DFT results

We ran r2SCAN on r2SCAN+rVV10 geometries on an N atom (in C2H10N3Si; bonded to H, N and Si) of the adsorbed product of the step N-SiH(NMe2)2* + N2H4 → N-SiH(NMe2)(NHNH2)* + HNMe2 (earlier: SiH(NMe2)3 binds at N-H and loses NMe2 as HNMe2) on β-Si3N4(0001) with 6.0 NH2 and 6.0 NH per nm² (coverage 0.67 per nm²) (remark: the product may have lower forms) and found that its Bader charge of N (ground state) is -1.20 e, its Bader charge of N (with the core hole, counting its charge) is -1.06 e and its adsorbate's gain of Bader electrons with the core hole (which overstates the charge transfer) is 0.12.